Relaxed structures from a DFT study of Ti substituting for Si at the coincidence interface of Si-terminated CoSi2(111) with Ru(0001)

They can include metastable forms and reference structures, such as a clean host or a free molecule. Learned potentials proposed many of the starting structures, and made any amorphous part.

A periodic cell (Co35Ru52Si69Ti), relaxed in r2SCAN with the first 34 atoms held:
157
Lattice="9.3964 3.255 0 -7.5171 6.51 0 5.6379 -1.085 23.7908" pbc="T T T"
Ru 3.912 2.855 18.976
Ru 2.38 4.944 18.976
Ru 4.955 5.226 18.976
Ru 8.289 0.727 19.127
Ru 1.214 2.445 19.085
Ru 6.659 3.095 19.085
Ru 12.126 3.571 19.127
Ru 7.745 5.472 19.127
Ru 3.374 7.486 19.085
Ru 5.478 0.576 19.239
Ru -0.377 4.727 19.239
Ru 6.146 7.722 19.239
Ru 9.387 3.257 19.702
Si 7.393 1.989 21.032
Si 11.482 2.164 21.032
Si -1.889 5.427 21.043
Si 9.285 5.617 21.032
Si 3.792 1.95 21.06
Si 1.656 5.5 21.06
Si 5.798 5.575 21.06
Co 3.749 4.342 21.362
Co 9.461 1.158 21.522
Co 7.531 4.242 21.522
Co 11.167 4.371 21.522
Co 5.596 1.034 21.928
Co -0.04 4.396 21.928
Co 5.69 7.596 21.928
Si 1.897 3.27 22.482
Si 5.603 3.274 22.482
Si 9.387 3.257 22.494
Si 3.747 6.482 22.482
Si 7.528 0.05 22.628
Si 13.093 3.25 22.628
Si 7.539 6.47 22.628
Si -1.886 5.433 0.125
Si 3.774 2.191 0.17
Si 1.873 5.409 0.172
Si 5.611 5.445 0.171
Si -0.008 2.181 0.363
Si -5.642 5.438 0.364
Si -0.002 8.687 0.364
Co -3.72 4.337 0.972
Co 3.752 4.347 0.961
Co -0.019 4.394 0.973
Co -1.917 7.57 0.973
Co 1.916 1.121 1.077
Co 7.47 4.37 1.075
Co 1.877 7.556 1.076
Si 5.601 3.24 1.781
Si -1.87 3.288 1.81
Si 1.869 3.304 1.783
Si 9.392 3.264 1.812
Si -3.749 6.493 1.81
Si -0.033 6.519 1.813
Si 3.789 6.501 1.783
Si -3.756 4.355 3.305
Si 0 4.363 3.305
Si 3.76 4.354 3.288
Si -1.882 7.611 3.306
Si 1.891 1.105 3.361
Si 7.516 4.366 3.358
Si 1.877 7.604 3.359
Co -1.882 3.287 4.101
Co 1.889 3.284 4.075
Co 5.628 3.276 4.072
Co 9.401 3.273 4.09
Co -3.745 6.525 4.104
Co -0.01 6.52 4.106
Co 3.764 6.509 4.074
Si 0.004 2.196 4.82
Si 7.512 2.189 4.82
Si 3.764 8.685 4.821
Si 3.762 2.192 4.881
Si -1.878 5.442 4.891
Si 1.879 5.44 4.878
Si 5.639 5.442 4.875
Si -1.905 3.297 6.39
Si 1.921 3.285 6.373
Si 5.63 3.3 6.371
Si 9.421 3.287 6.37
Si 0.004 6.502 6.395
Si 3.752 6.504 6.37
Si -3.717 6.572 6.395
Co 7.496 2.17 7.101
Co 0.004 2.252 7.099
Co 3.828 8.68 7.101
Co 3.798 2.236 7.227
Co 1.888 5.415 7.213
Co -1.876 5.45 7.22
Co 5.607 5.465 7.21
Si 1.893 1.122 7.835
Si 7.52 4.36 7.802
Si 1.9 7.622 7.8
Si 5.617 1.097 8.02
Si 0.007 4.405 8.014
Si 5.682 7.591 8.013
Si 3.763 4.378 8.058
Si 7.477 2.111 9.335
Si -0.031 2.288 9.324
Si 3.88 8.682 9.333
Si -1.892 5.442 9.48
Si 5.633 5.401 9.501
Si 1.911 5.455 9.508
Ti 3.719 2.219 9.67
Co 7.624 4.28 10.024
Co 1.945 7.749 10.02
Co 1.727 1.055 10.085
Co 5.619 0.984 10.5
Co -0.048 4.509 10.477
Co 5.753 7.54 10.476
Co 3.763 4.411 10.626
Si 3.536 -0.043 10.992
Si 1.579 3.109 11.006
Si 5.957 3.194 10.977
Si 7.626 6.305 10.966
Si 0.216 6.754 10.994
Si 3.693 6.793 10.962
Si 9.353 3.241 11.086
Ru -1.89 5.425 12.348
Ru 1.353 0.965 12.768
Ru 7.83 3.973 12.76
Ru 2.011 8.064 12.756
Ru 4.119 1.198 12.895
Ru 6.731 1.428 12.881
Ru -0.268 3.216 12.876
Ru 0.832 5.574 12.93
Ru 6.285 6.239 12.919
Ru 4.771 8.36 12.88
Ru 2.552 3.459 13.017
Ru 5.099 3.745 13.01
Ru 3.578 5.838 13.029
Ru 2.743 0.241 14.92
Ru 1.116 2.449 14.947
Ru 6.694 3.005 14.945
Ru 9.38 3.253 14.88
Ru 7.8 5.516 14.93
Ru 0.7 7.257 14.93
Ru 3.423 7.565 14.948
Ru 5.505 0.451 14.958
Ru 3.92 2.691 15.027
Ru -0.502 4.758 14.973
Ru 2.244 5.005 15.033
Ru 5.079 5.304 15.028
Ru 6.234 7.806 14.964
Ru 9.505 1.719 17.045
Ru 2.416 3.37 16.968
Ru 5.249 3.669 16.966
Ru 7.989 3.92 17.042
Ru 10.655 4.129 17.044
Ru 3.576 5.982 16.97
Ru 4.071 1.116 17.058
Ru 6.789 1.422 17.084
Ru -0.305 3.163 17.085
Ru -1.893 5.427 17.13
Ru 0.794 5.671 17.059
Ru 6.374 6.232 17.056
Ru 4.752 8.44 17.084

A periodic cell (Co35Ru52Si69Ti), relaxed in r2SCAN with the first 34 atoms held:
157
Lattice="9.3964 3.255 0 -7.5171 6.51 0 5.6379 -1.085 23.7908" pbc="T T T"
Ru 3.912 2.855 18.976
Ru 2.38 4.944 18.976
Ru 4.955 5.226 18.976
Ru 8.289 0.727 19.127
Ru 1.214 2.445 19.085
Ru 6.659 3.095 19.085
Ru 12.126 3.571 19.127
Ru 7.745 5.472 19.127
Ru 3.374 7.486 19.085
Ru 5.478 0.576 19.239
Ru -0.377 4.727 19.239
Ru 6.146 7.722 19.239
Ru 9.387 3.257 19.702
Si 7.393 1.989 21.032
Si 11.482 2.164 21.032
Si -1.889 5.427 21.043
Si 9.285 5.617 21.032
Si 3.792 1.95 21.06
Si 1.656 5.5 21.06
Si 5.798 5.575 21.06
Co 3.749 4.342 21.362
Co 9.461 1.158 21.522
Co 7.531 4.242 21.522
Co 11.167 4.371 21.522
Co 5.596 1.034 21.928
Co -0.04 4.396 21.928
Co 5.69 7.596 21.928
Si 1.897 3.27 22.482
Si 5.603 3.274 22.482
Si 9.387 3.257 22.494
Si 3.747 6.482 22.482
Si 7.528 0.05 22.628
Si 13.093 3.25 22.628
Si 7.539 6.47 22.628
Si -1.889 5.428 0.123
Si 3.77 2.185 0.17
Si 1.87 5.404 0.172
Si 5.607 5.44 0.171
Si -0.013 2.174 0.363
Si -5.646 5.431 0.364
Si -0.008 8.68 0.363
Co -3.723 4.331 0.972
Co 3.749 4.341 0.961
Co -0.025 4.387 0.973
Co -1.921 7.563 0.973
Co 1.91 1.114 1.075
Co 7.463 4.363 1.075
Co 1.873 7.548 1.074
Si 5.595 3.232 1.782
Si -1.876 3.28 1.81
Si 1.864 3.296 1.78
Si 9.386 3.256 1.809
Si -3.756 6.486 1.809
Si -0.038 6.512 1.81
Si 3.785 6.494 1.78
Si -3.762 4.343 3.306
Si -0.012 4.349 3.305
Si 3.749 4.343 3.288
Si -1.893 7.594 3.305
Si 1.877 1.092 3.356
Si 7.502 4.349 3.356
Si 1.868 7.59 3.355
Co -1.891 3.267 4.104
Co 1.874 3.27 4.07
Co 5.614 3.255 4.072
Co 9.386 3.257 4.086
Co -3.76 6.51 4.103
Co -0.018 6.506 4.104
Co 3.757 6.501 4.069
Si -0.004 2.176 4.823
Si 7.499 2.173 4.822
Si 3.749 8.672 4.821
Si 3.746 2.176 4.872
Si -1.89 5.427 4.878
Si 1.874 5.426 4.872
Si 5.625 5.422 4.872
Si -1.919 3.271 6.396
Si 1.893 3.266 6.364
Si 5.609 3.278 6.366
Si 9.387 3.259 6.368
Si -3.742 6.535 6.395
Si -0.004 6.481 6.395
Si 3.743 6.489 6.364
Co -0.002 2.215 7.106
Co 7.466 2.159 7.104
Co 3.782 8.655 7.103
Co 3.764 2.215 7.205
Co -1.889 5.429 7.216
Co 1.898 5.393 7.203
Co 5.583 5.422 7.205
Si 1.871 1.079 7.822
Si 7.512 4.348 7.821
Si 1.861 7.6 7.821
Si 5.597 1.101 7.99
Si 0.016 4.362 7.989
Si 5.631 7.566 7.99
Si 3.748 4.343 8.066
Si 7.455 2.125 9.354
Si -0.029 2.242 9.354
Si 3.815 8.665 9.353
Si 3.739 2.202 9.495
Si 1.898 5.424 9.492
Si 5.606 5.407 9.494
Ti -1.89 5.428 9.558
Co 1.797 1.057 10.045
Co 7.567 4.298 10.046
Co 1.877 7.677 10.043
Co 5.532 1.082 10.489
Co 0.033 4.428 10.488
Co 5.677 7.518 10.488
Co 3.747 4.346 10.622
Si 1.732 3.052 10.943
Si 5.87 3.242 10.941
Si 3.636 6.735 10.942
Si 3.523 0.001 10.979
Si 9.384 3.258 10.974
Si 7.618 6.32 10.98
Si 0.103 6.708 10.98
Ru -1.89 5.43 12.255
Ru 1.363 0.963 12.748
Ru 7.864 3.97 12.747
Ru 2.011 8.096 12.747
Ru 4.126 1.199 12.922
Ru 6.717 1.455 12.878
Ru -0.239 3.216 12.878
Ru 0.835 5.583 12.923
Ru 6.281 6.244 12.924
Ru 4.764 8.356 12.878
Ru 2.537 3.46 13.026
Ru 5.117 3.738 13.025
Ru 3.587 5.831 13.025
Ru 2.741 0.241 14.925
Ru 1.12 2.444 14.945
Ru 6.706 3.013 14.944
Ru 9.386 3.257 14.87
Ru 7.803 5.519 14.926
Ru 0.702 7.263 14.926
Ru 3.419 7.567 14.944
Ru 5.509 0.455 14.969
Ru 3.915 2.702 15.034
Ru -0.496 4.76 14.973
Ru 2.246 5.016 15.035
Ru 5.083 5.306 15.035
Ru 6.234 7.812 14.97
Ru 9.505 1.722 17.044
Ru 2.412 3.375 16.969
Ru 5.254 3.669 16.969
Ru 7.994 3.922 17.041
Ru 10.656 4.128 17.044
Ru 3.578 5.985 16.97
Ru 4.071 1.118 17.058
Ru 6.794 1.425 17.082
Ru -0.303 3.163 17.082
Ru -1.89 5.429 17.129
Ru 0.794 5.675 17.058
Ru 6.378 6.235 17.057
Ru 4.751 8.441 17.082

A periodic cell (Co35Ru52Si69Ti), relaxed in r2SCAN with the first 34 atoms held:
157
Lattice="9.3964 3.255 0 -7.5171 6.51 0 5.6379 -1.085 23.7908" pbc="T T T"
Ru 3.912 2.855 18.976
Ru 2.38 4.944 18.976
Ru 4.955 5.226 18.976
Ru 8.289 0.727 19.127
Ru 1.214 2.445 19.085
Ru 6.659 3.095 19.085
Ru 12.126 3.571 19.127
Ru 7.745 5.472 19.127
Ru 3.374 7.486 19.085
Ru 5.478 0.576 19.239
Ru -0.377 4.727 19.239
Ru 6.146 7.722 19.239
Ru 9.387 3.257 19.702
Si 7.393 1.989 21.032
Si 11.482 2.164 21.032
Si -1.889 5.427 21.043
Si 9.285 5.617 21.032
Si 3.792 1.95 21.06
Si 1.656 5.5 21.06
Si 5.798 5.575 21.06
Co 3.749 4.342 21.362
Co 9.461 1.158 21.522
Co 7.531 4.242 21.522
Co 11.167 4.371 21.522
Co 5.596 1.034 21.928
Co -0.04 4.396 21.928
Co 5.69 7.596 21.928
Si 1.897 3.27 22.482
Si 5.603 3.274 22.482
Si 9.387 3.257 22.494
Si 3.747 6.482 22.482
Si 7.528 0.05 22.628
Si 13.093 3.25 22.628
Si 7.539 6.47 22.628
Si -1.881 5.431 0.127
Si 3.777 2.188 0.173
Si 1.877 5.407 0.174
Si 5.615 5.444 0.174
Si -0.002 2.178 0.363
Si -5.636 5.436 0.365
Si 0.003 8.686 0.365
Co -3.713 4.335 0.977
Co 3.757 4.345 0.963
Co -0.014 4.391 0.978
Co -1.911 7.567 0.975
Co 1.92 1.118 1.08
Co 7.475 4.37 1.079
Co 1.882 7.554 1.077
Si 5.607 3.237 1.781
Si -1.862 3.285 1.82
Si 1.875 3.3 1.79
Si 9.397 3.261 1.816
Si -3.743 6.491 1.815
Si -0.027 6.517 1.817
Si 3.796 6.501 1.784
Si -3.742 4.354 3.313
Si 0.012 4.356 3.312
Si 3.772 4.354 3.292
Si -1.87 7.606 3.311
Si 1.901 1.102 3.365
Si 7.531 4.362 3.363
Si 1.888 7.601 3.362
Co -1.868 3.28 4.117
Co 1.903 3.279 4.085
Co 5.644 3.274 4.07
Co 9.413 3.267 4.099
Co -3.736 6.523 4.112
Co 0.004 6.511 4.111
Co 3.776 6.512 4.073
Si 0.021 2.19 4.828
Si 7.523 2.18 4.829
Si 3.78 8.683 4.842
Si 3.782 2.19 4.882
Si -1.867 5.437 4.895
Si 1.897 5.438 4.881
Si 5.647 5.439 4.877
Si -1.88 3.275 6.417
Si 1.936 3.273 6.388
Si 5.66 3.297 6.363
Si 9.429 3.279 6.389
Si 0.021 6.488 6.405
Si 3.774 6.519 6.37
Si -3.704 6.564 6.402
Co 0.04 2.224 7.13
Co 7.507 2.16 7.113
Co 3.838 8.69 7.136
Co 3.835 2.23 7.214
Co -1.874 5.442 7.215
Co 1.923 5.417 7.209
Co 5.612 5.443 7.204
Si 1.911 7.627 7.822
Si 1.946 1.11 7.886
Si 7.529 4.351 7.856
Si 5.654 1.08 8.011
Si 0.024 4.406 8.003
Si 5.679 7.581 8.023
Si 3.775 4.363 8.06
Si 7.519 2.142 9.357
Ti 0.037 2.177 9.45
Si 3.849 8.725 9.385
Si 3.831 2.228 9.496
Si -1.86 5.411 9.476
Si 1.928 5.444 9.499
Si 5.641 5.404 9.486
Co 1.943 7.672 10.037
Co 7.535 4.279 10.113
Co 1.967 1.121 10.192
Co 5.618 0.997 10.448
Co -0.011 4.494 10.468
Co 5.73 7.536 10.452
Co 3.812 4.367 10.634
Si 3.675 -0.076 10.942
Si 1.804 3.238 10.931
Si 3.711 6.738 10.937
Si 5.857 3.15 10.96
Si 9.423 3.226 10.959
Si 7.588 6.361 10.976
Si 0.182 6.738 10.989
Ru -1.896 5.434 12.302
Ru 2.004 8.091 12.747
Ru 1.311 0.967 12.791
Ru 7.863 3.951 12.755
Ru 4.071 1.196 12.878
Ru 6.709 1.445 12.865
Ru -0.246 3.202 12.851
Ru 0.835 5.57 12.922
Ru 6.269 6.233 12.919
Ru 4.759 8.365 12.864
Ru 2.535 3.458 13.05
Ru 5.104 3.736 13.027
Ru 3.578 5.828 13.023
Ru 2.727 0.244 14.905
Ru 5.491 0.451 14.937
Ru 6.699 3.006 14.936
Ru 9.373 3.25 14.879
Ru 7.796 5.518 14.912
Ru 0.692 7.253 14.918
Ru 3.418 7.565 14.94
Ru 1.108 2.451 14.954
Ru 3.926 2.687 15.036
Ru -0.503 4.754 14.96
Ru 2.24 5.015 15.042
Ru 5.073 5.306 15.035
Ru 6.226 7.809 14.953
Ru 9.502 1.715 17.039
Ru 2.415 3.371 16.97
Ru 5.253 3.669 16.968
Ru 7.986 3.92 17.039
Ru 10.649 4.127 17.047
Ru 3.574 5.988 16.971
Ru 4.07 1.11 17.056
Ru 6.785 1.421 17.078
Ru -0.309 3.164 17.081
Ru -1.894 5.428 17.123
Ru 0.785 5.672 17.058
Ru 6.375 6.234 17.054
Ru 4.749 8.44 17.079

A periodic cell (Co35Ru52Si69Ti), relaxed in r2SCAN with the first 34 atoms held:
157
Lattice="9.3964 3.255 0 -7.5171 6.51 0 5.6379 -1.085 23.7908" pbc="T T T"
Ru 3.912 2.855 18.976
Ru 2.38 4.944 18.976
Ru 4.955 5.226 18.976
Ru 8.289 0.727 19.127
Ru 1.214 2.445 19.085
Ru 6.659 3.095 19.085
Ru 12.126 3.571 19.127
Ru 7.745 5.472 19.127
Ru 3.374 7.486 19.085
Ru 5.478 0.576 19.239
Ru -0.377 4.727 19.239
Ru 6.146 7.722 19.239
Ru 9.387 3.257 19.702
Si 7.393 1.989 21.032
Si 11.482 2.164 21.032
Si -1.889 5.427 21.043
Si 9.285 5.617 21.032
Si 3.792 1.95 21.06
Si 1.656 5.5 21.06
Si 5.798 5.575 21.06
Co 3.749 4.342 21.362
Co 9.461 1.158 21.522
Co 7.531 4.242 21.522
Co 11.167 4.371 21.522
Co 5.596 1.034 21.928
Co -0.04 4.396 21.928
Co 5.69 7.596 21.928
Si 1.897 3.27 22.482
Si 5.603 3.274 22.482
Si 9.387 3.257 22.494
Si 3.747 6.482 22.482
Si 7.528 0.05 22.628
Si 13.093 3.25 22.628
Si 7.539 6.47 22.628
Si -1.888 5.43 0.124
Si 3.772 2.188 0.171
Si 1.872 5.406 0.171
Si 5.608 5.443 0.171
Si -0.011 2.177 0.363
Si -5.646 5.436 0.364
Si -0.006 8.684 0.364
Co -3.724 4.335 0.972
Co 3.75 4.344 0.962
Co -0.021 4.391 0.973
Co -1.919 7.566 0.973
Co 1.912 1.118 1.077
Co 7.465 4.368 1.074
Co 1.873 7.552 1.075
Si 5.598 3.236 1.781
Si -1.873 3.285 1.808
Si 1.866 3.3 1.786
Si 9.388 3.261 1.812
Si -3.753 6.49 1.812
Si -0.036 6.515 1.814
Si 3.785 6.498 1.783
Si -3.763 4.35 3.304
Si -0.004 4.356 3.306
Si 3.754 4.352 3.288
Si -1.887 7.602 3.306
Si 1.883 1.098 3.359
Si 7.507 4.359 3.356
Si 1.87 7.598 3.357
Co -1.89 3.28 4.097
Co 1.885 3.276 4.078
Co 5.62 3.266 4.072
Co 9.39 3.264 4.09
Co -3.753 6.517 4.107
Co -0.012 6.512 4.109
Co 3.755 6.509 4.075
Si -0.003 2.188 4.815
Si 7.502 2.178 4.826
Si 3.755 8.682 4.825
Si 3.757 2.183 4.878
Si -1.884 5.434 4.888
Si 1.875 5.431 4.882
Si 5.629 5.435 4.868
Si -1.919 3.288 6.384
Si 1.904 3.272 6.378
Si 5.622 3.296 6.365
Si 9.395 3.266 6.366
Si 0.004 6.483 6.399
Si 3.741 6.501 6.367
Si -3.726 6.551 6.393
Co -0.019 2.233 7.091
Co 7.474 2.155 7.11
Co 3.808 8.677 7.112
Co 3.795 2.218 7.212
Co -1.882 5.437 7.213
Co 1.893 5.398 7.219
Co 5.595 5.454 7.2
Si 1.874 1.113 7.812
Si 7.505 4.345 7.817
Si 1.881 7.613 7.817
Si 5.618 1.08 8.012
Si 0.003 4.378 8.028
Si 5.666 7.588 8.007
Si 3.76 4.356 8.064
Si -0.074 2.186 9.32
Si 3.854 8.673 9.348
Si 7.483 2.124 9.352
Si 3.786 2.199 9.503
Si -1.906 5.442 9.46
Si 5.62 5.439 9.479
Si 1.907 5.465 9.512
Co 1.792 1.064 10.036
Co 7.512 4.281 10.046
Co 1.931 7.713 10.039
Co 5.58 0.99 10.471
Co -0.078 4.499 10.472
Co 5.757 7.574 10.476
Co 3.803 4.384 10.606
Si 5.844 3.164 10.94
Si 3.712 6.772 10.949
Si 3.532 0.021 10.959
Ti 1.71 3.145 10.977
Si 9.377 3.297 10.973
Si 7.634 6.304 10.966
Si 0.168 6.742 10.991
Ru -1.902 5.431 12.354
Ru 2.019 8.098 12.738
Ru 1.342 0.932 12.777
Ru 7.866 3.959 12.751
Ru 4.118 1.205 12.903
Ru 6.722 1.446 12.872
Ru -0.291 3.221 12.887
Ru 0.837 5.553 12.912
Ru 6.294 6.233 12.916
Ru 4.771 8.37 12.868
Ru 2.572 3.459 13.039
Ru 5.128 3.737 13.027
Ru 3.585 5.825 13.018
Ru 2.75 0.244 14.918
Ru 6.707 3.006 14.948
Ru 9.38 3.245 14.881
Ru 7.793 5.508 14.938
Ru 0.708 7.26 14.923
Ru 3.423 7.568 14.938
Ru 5.508 0.448 14.956
Ru 1.113 2.438 14.95
Ru 3.92 2.689 15.048
Ru -0.498 4.764 14.968
Ru 2.238 5.011 15.035
Ru 5.08 5.31 15.033
Ru 6.235 7.804 14.955
Ru 9.505 1.715 17.042
Ru 2.412 3.371 16.971
Ru 5.256 3.672 16.972
Ru 7.995 3.914 17.048
Ru 10.656 4.125 17.048
Ru 3.575 5.984 16.97
Ru 4.077 1.113 17.062
Ru 6.792 1.42 17.08
Ru -0.305 3.165 17.083
Ru -1.894 5.427 17.128
Ru 0.792 5.672 17.06
Ru 6.374 6.237 17.058
Ru 4.754 8.437 17.08

A periodic cell (Co35Ru52Si69Ti), relaxed in r2SCAN with the first 34 atoms held:
157
Lattice="9.3964 3.255 0 -7.5171 6.51 0 5.6379 -1.085 23.7908" pbc="T T T"
Ru 3.912 2.855 18.976
Ru 2.38 4.944 18.976
Ru 4.955 5.226 18.976
Ru 8.289 0.727 19.127
Ru 1.214 2.445 19.085
Ru 6.659 3.095 19.085
Ru 12.126 3.571 19.127
Ru 7.745 5.472 19.127
Ru 3.374 7.486 19.085
Ru 5.478 0.576 19.239
Ru -0.377 4.727 19.239
Ru 6.146 7.722 19.239
Ru 9.387 3.257 19.702
Si 7.393 1.989 21.032
Si 11.482 2.164 21.032
Si -1.889 5.427 21.043
Si 9.285 5.617 21.032
Si 3.792 1.95 21.06
Si 1.656 5.5 21.06
Si 5.798 5.575 21.06
Co 3.749 4.342 21.362
Co 9.461 1.158 21.522
Co 7.531 4.242 21.522
Co 11.167 4.371 21.522
Co 5.596 1.034 21.928
Co -0.04 4.396 21.928
Co 5.69 7.596 21.928
Si 1.897 3.27 22.482
Si 5.603 3.274 22.482
Si 9.387 3.257 22.494
Si 3.747 6.482 22.482
Si 7.528 0.05 22.628
Si 13.093 3.25 22.628
Si 7.539 6.47 22.628
Si -1.889 5.428 0.126
Si 3.77 2.185 0.171
Si 1.869 5.403 0.171
Si 5.607 5.44 0.171
Si -0.012 2.173 0.365
Si -5.648 5.43 0.365
Si -0.009 8.681 0.365
Co -3.725 4.33 0.975
Co 3.748 4.341 0.961
Co -0.023 4.386 0.975
Co -1.922 7.564 0.975
Co 1.911 1.112 1.076
Co 7.463 4.365 1.076
Co 1.87 7.548 1.075
Si 5.596 3.233 1.785
Si -1.875 3.281 1.816
Si 1.864 3.294 1.783
Si 9.385 3.256 1.809
Si -3.755 6.485 1.815
Si -0.04 6.511 1.816
Si 3.783 6.494 1.784
Si -3.766 4.341 3.309
Si -0.009 4.346 3.308
Si 3.75 4.342 3.285
Si -1.892 7.597 3.308
Si 1.881 1.09 3.358
Si 7.5 4.353 3.358
Si 1.866 7.585 3.358
Co -1.894 3.272 4.112
Co 1.883 3.268 4.075
Co 5.611 3.262 4.079
Co 9.387 3.256 4.086
Co -3.754 6.508 4.111
Co -0.021 6.5 4.112
Co 3.753 6.492 4.077
Si -0.004 2.179 4.815
Si 7.497 2.17 4.816
Si 3.753 8.67 4.816
Si 3.752 2.171 4.884
Si -1.891 5.426 4.903
Si 1.867 5.421 4.883
Si 5.625 5.428 4.885
Si -1.929 3.279 6.404
Si 1.905 3.26 6.367
Si 5.607 3.289 6.371
Si 9.387 3.257 6.362
Si -3.732 6.537 6.403
Si -0.007 6.468 6.403
Si 3.734 6.48 6.369
Co 7.458 2.147 7.091
Co -0.007 2.227 7.09
Co 3.793 8.652 7.092
Co 3.783 2.207 7.231
Co -1.89 5.428 7.236
Co 1.882 5.378 7.228
Co 5.581 5.441 7.234
Si 1.859 1.078 7.796
Si 7.52 4.336 7.793
Si 1.866 7.606 7.798
Si 5.609 1.07 8.027
Si -0.016 4.366 8.025
Si 5.649 7.589 8.027
Si 3.748 4.342 8.075
Si 7.488 2.125 9.341
Si -0.044 2.214 9.339
Si 3.797 8.692 9.341
Si 3.791 2.228 9.52
Si -1.891 5.429 9.497
Si 1.893 5.366 9.516
Si 5.556 5.441 9.521
Co 1.854 1.117 10.011
Co 7.486 4.317 10.009
Co 1.899 7.597 10.014
Co 5.557 1.01 10.474
Co -0.045 4.442 10.473
Co 5.728 7.578 10.476
Co 3.746 4.345 10.641
Si 1.687 3.099 10.934
Si 5.852 3.182 10.933
Si 3.698 6.749 10.935
Si 3.518 0.014 10.96
Ti 9.383 3.263 10.954
Si 7.608 6.309 10.96
Si 0.113 6.703 10.96
Ru -1.891 5.43 12.296
Ru 1.406 0.992 12.78
Ru 7.815 3.992 12.777
Ru 2.02 8.045 12.779
Ru 4.123 1.195 12.914
Ru 6.733 1.454 12.857
Ru -0.246 3.203 12.856
Ru 0.834 5.59 12.915
Ru 6.285 6.244 12.917
Ru 4.757 8.371 12.858
Ru 2.538 3.458 13.017
Ru 5.119 3.739 13.018
Ru 3.586 5.831 13.019
Ru 2.748 0.238 14.929
Ru 6.703 3.001 14.95
Ru 9.386 3.256 14.882
Ru 7.803 5.526 14.929
Ru 0.696 7.26 14.928
Ru 5.511 0.456 14.957
Ru 1.111 2.453 14.951
Ru 3.919 2.701 15.029
Ru -0.496 4.758 14.96
Ru 2.244 5.013 15.031
Ru 5.083 5.308 15.031
Ru 3.433 7.572 14.95
Ru 6.233 7.812 14.958
Ru 9.507 1.718 17.043
Ru 2.415 3.376 16.968
Ru 5.252 3.671 16.967
Ru 7.99 3.922 17.041
Ru 10.659 4.132 17.043
Ru 3.577 5.982 16.968
Ru 4.076 1.119 17.058
Ru 6.793 1.422 17.084
Ru -0.305 3.166 17.085
Ru -1.889 5.428 17.127
Ru 0.793 5.671 17.057
Ru 6.375 6.238 17.057
Ru 4.755 8.441 17.084
